| compound | space group | case | method | remark | result |
|---|---|---|---|---|---|
| calcium metaborate (CaB₂O₄) | I4/m, no. 87 | - | r2SCAN+D3(BJ) | - | direction-averaged hole mass mh (harmonic mean) 1.786 m_0 |
| InAl4P2As3 | Imm2 | - | LDA | - | calculated direct band gap 0.932 eV |
| WN | P63mc | started as wurtzite | LAK | doubtful: it includes the strain energy of another functional's geometry | relative energy E_rel (reference: P63mc structure) 87.53 meV atom⁻¹ |
| Fe1 Ni1 Pd2 | P2/m, no. 10 | - | LDA | - | magnetic moment 1.07 μ_B/atom |